| compound | system | functional | minimum Mg bond length at the lowest-energy domain-wall site [angstrom] | net Bader charge of Mg at its preferred position at the wall [e] | shortest magnesium bond in the energetically preferred domain [angstrom] | Bader charge on Mg in the energetically favoured domain [e] |
|---|---|---|---|---|---|---|
| Mg dopant on the Al sublattice at the (11-20)-plane 180° domain wall in wurtzite AlN | the armchair inversion boundary, charge -1, one defect per 107 Å² of wall | r²SCAN+rVV10 | 2.02 | 1.69 | 2.02 | 1.69 |